Cs2KVF6 (space group Fm-3m) by PBE => net spin moment 0.20 μB/atom